crystal  space group  case  measured  method  remark  result
YZnRhGe2  I-4m2  (100) surface, 6.0 Å film  -  r2SCAN+rVV10  doubtful  near-Fermi-level density of states (DOS, window half-width ≈ 0.2 eV) 0.512 states/eV per atom
tetragonal LiCd2GaS4  I-42m  neutral vacant Cd site, 32-atom host supercell  -  GAM  -  net μ_spin per cell 2 μB; max. atomic spin moment ms 0.291 μB
monoclinic Cs2SrGe2Se4  C2/m  -  -  PBEsol  -  heat of formation -1.01 eV/atom
orthorhombic V2RhPt  Cmmm  neutral Pt-on-Rh antisite, 32-atom host supercell  -  HSE06  -  near-Fermi-level density of states (DOS, window half-width ≈ 0.4 eV) 0.626 states/eV per atom
tetragonal La2Ni4P3  I-4m2  -  -  N12  doubtful: it includes the strain energy of another functional's geometry  heat of formation -1.08 eV/atom
Ga3Al2N2As3  Cm  neutral As interstitial, 40-atom cell, from the pure elements  -  optB86b-vdW  doubtful: it includes the strain energy of another functional's geometry  ΔEf 2.63 eV
LN-type ZnSnO3  -  Pd replacing Sn, 1 out of 8  undoped ZnSnO3 (R3c): band gap = 3.4 eV  DD-RSH-CAM  -  calculated widest band gap in the vicinity of the Fermi level 4.850 eV; calculated energy gap between occupied and unoccupied states 4.850 eV
tetragonal HfIrRh2  P4/mmm  neutral interstitial O, 32-atom host supercell  -  PBEsol  -  near-Fermi-level density of states (DOS, window half-width ≈ 0.4 eV) 0.767 states/eV per atom
CaMn2NP  Cmcm  (100) surface, 7.1 Å film  -  r²SCAN  -  near-Fermi-level density of states (DOS, window half-width ≈ 0.2 eV) 0.438 states/eV per atom; max. atomic spin moment ms 3.001 μB
tetragonal MgZr2Pt  P4mm  -  -  mBEEF  -  near-Fermi-level density of states (DOS, window half-width ≈ 0.2 eV) 0.494 states/eV per atom; avg. Fermi velocity vF 5.056 10⁵ m/s
Ruddlesden-Popper Sr2TiO4  I4/mmm  Te substituting for Ti, 1 in 5  -  DD-r2SCANH  -  calculated energy gap between occupied and unoccupied states 2.427 eV
trigonal KMnSbI6  P312  -  -  LDA  -  max. atomic spin moment ms 4.671 μB
monoclinic Ga2Te2S3  C2/m  -  -  PET-OMAD-S+D3(BJ) (machine-learned potential)  -  heat of formation -0.39 eV/atom
(11-20) hexagonal Hf4AlC2Se surface  P-6m2  film thickness 5.0 Å  -  r2SCAN+SOC  doubtful: it includes the strain energy of another functional's geometry  surface energy 2.27 J/m2
(1 0 0) tetragonal WZnAl2 surface  I-4m2  film thickness 9.2 Å  -  HSEsol  doubtful: it includes the strain energy of another functional's geometry  surface energy 2.61 J/m2
VB  Pnma  (001) surface, 4.3 Å film  -  PET-OMat-S (machine-learned potential)  -  surface energy 3.78 J/m2
Mg3Y3RhPd2  P-62m  (10-10) surface, 6.3 Å film  -  r2SCAN+D3(BJ)-ATM  doubtful  near-Fermi-level density of states (DOS, window half-width ≈ 0.2 eV) 0.661 states/eV per atom
cubic SrCa3Pt  Pm-3m  -  -  HSE06  -  bulk modulus 28 GPa
rhombohedral Sn2BiTaO6  R3  Ga replacing Sn (site 2 of 2), 1 out of 8  -  HSE06  -  calculated widest band gap in the vicinity of the Fermi level 1.223 eV; calculated energy gap between occupied and unoccupied states 1.223 eV; net μ_spin per cell 1 μB; max. atomic spin moment ms 0.161 μB
trigonal TaWV2S8  P3m1  neutral vacant S site (site 4 of 8), vs. pure elements, 36 atoms/cell  -  r2SCAN+D3(BJ)  doubtful: it includes the strain energy of another functional's geometry  ΔEf 3.72 eV
tetragonal La4PSe2S  I4/mmm  -  -  PBEsol  -  heat of formation -1.99 eV/atom
(1 1 0) tetragonal Ti3MoGa2 surface  P4/mmm  film thickness 4.5 Å  -  r²SCAN  -  surface energy 2.00 J/m2
orthorhombic ScZnVO4  Imma  S replacing O (next to 2 Sc, 1 V and 1 Zn), 1 out of 16  -  HSE06  -  net μ_spin per cell 8 μB; max. atomic spin moment ms 1.860 μB
monoclinic ScBi2S4Br  C2/m  neutral S-on-Bi antisite, vs. pure elements, 48 atoms/cell  -  LDA  doubtful: it includes the strain energy of another functional's geometry  ΔEf 2.58 eV